Computed values

With r2SCAN, we obtain for CsCl-type VMn a bulk modulus B0 of 91 GPa.
Calculations on Hg₅O₄Cl₂ (space group Ibam) with r2SCAN+rVV10 yield a bulk modulus B0 of 69 GPa.
Calculations on Nb₂Fe₃Co (space group P6₃/mmc) with r2SCAN yield a bulk modulus B0 of 158 GPa.
In experiments on Sn (I41/amd), the bulk modulus is 58.2 GPa (β, 293 K). With r2SCAN, we obtain for white tin (Sn) a bulk modulus B0 of 54 GPa.
Calculations on Ti₄N (space group C2/m) with r2SCAN yield a bulk modulus B0 of 151 GPa.
Calculations on wolframite-type MnMoO₄ with r2SCAN+U yield a bulk modulus B0 of 129 GPa.
With r2SCAN, we obtain for YIrSi (space group Pnma) a bulk modulus B0 of 152 GPa.
With r2SCAN, we obtain for Zr5Co (space group Cmcm) a bulk modulus B0 of 102 GPa.